Computed values

When a two-dimensional structure of YGaI in P-3m1, No. 164 (1 layer) is calculated with rSCAN, the D(E) averaged from about 0.2 eV below to about 0.2 eV above EF is 0.212 states/eV per atom.
When Ge_P (site 1 of 2) in Al5P2As2Sb in Cm, No. 8 (1 in 10) is calculated with r²SCAN, the substitution energy is 2.17 eV.
We ran SCAN on a neutral O interstitial in HfGeO4 in P21212 (24-atom cell, from the pure elements) (remark: doubtful: it includes the strain energy of another functional's geometry) and found that its formation energy is 2.09 eV.
We ran rSCAN on P substituting for V in zircon-type ScVO4 in I41/amd (1 in 6) (remark: doubtful: it includes the strain energy of another functional's geometry) and found that its substitution energy is -0.28 eV.
When a (110)-cut slab of Zr3Se (about 8 Å thick) is calculated with BLYP, the D(E) averaged from about 0.2 eV below to about 0.2 eV above EF is 1.051 states/eV per atom.
We ran HSE06 on Ca2Cu3AlGe4 in P-4m2 and found that its E_f is -0.40 eV/atom.
When Zr_Ca in CaIr2Sn2 in Cmme, No. 67 (1 in 6) is calculated with rev-vdW-DF2, the D(E) averaged from about 0.4 eV below to about 0.4 eV above EF is 0.443 states/eV per atom.
We ran r²SCAN on neutral V_Al (site 2 of 4) in Al2BP3 in Cm, No. 8 (72-atom cell, from the pure elements) (remark: doubtful) and found that its formation energy is 4.24 eV.
We ran HSE06 on Pt_Pd in PdAuIn2 in P4/mmm, No. 123 (1 in 8) and found that its substitution energy is 0.28 eV.
We ran r²SCAN on a sheet of ZrTiS2Se2 (remark: doubtful) and found that its electron affinity is 5.46 eV.
We ran HISS+SOC on the (110) surface plane of La2AgP2O in C2/m, No. 12 (12.1 Å film) and found that its electron affinity is 2.11 eV.
When a two-dimensional structure of Hf3TaS2Se6 in P2/m, No. 10 (2 layers) is calculated with r2SCAN+SOC, the E_vac − EF is 5.03 eV.